Calculated properties

| Crystal | Symmetry | Method | Remark | Result | observed |
|---|---|---|---|---|---|
| MgAgCl$_3$ (magnesium silver chloride) | R$\bar{3}$ | PET-MAD-S 1.6 (machine-learned potential) | - | formation enthalpy -1.54 eV atom⁻¹ | - |
| Sc$_4$SnN$_2$Se | P$\bar{6}$m2 | DFT-PBEsol | without LO-TO splitting | highest phonon wavenumber at q = 0 (without LO–TO splitting) 459 cm-1 | - |
| CaZnSi (calcium zinc silicide) | C2/m | DFT (r2SCAN) | - | total EPC strength λ 0.398; electronic mean free path ℓ at 300 K 7.729 nm | - |
| CaCO$_3$ | Imm2 | WC | - | formation enthalpy -2.28 eV atom⁻¹ | CaCO3 (R-3c): formation enthalpy = -1206.9 kJ/mol, or -2.5017 eV/atom (298 K) |